Computed values

HSE06@PBE gives trigonal HfSnS2Se2 [P3m1] a calculated smallest direct gap of 1.669 eV.
DFT-PBEsol predicts that PbCdSSe [R3m] has a volume of 23.9 Å³/atom.